Calculated properties

When AlBNSb in No. 160 is calculated with PBEsol, the cell length a is 3.395 Å, the unit-cell edge length c is 17.34 Å, the density ρ is 4.994 g/cm^3, the mean distance to the closest neighbouring atom is 1.842 Å and the closest atom–atom distance is 1.566 Å.
As measured, ZrO2 (phase not stated) has a formation enthalpy of -1090 kJ/mol (298 K). We ran PBE on ZrO$_{2}$ in No. 29 and found that its formation energy from the elements is -3.41 eV atom⁻¹.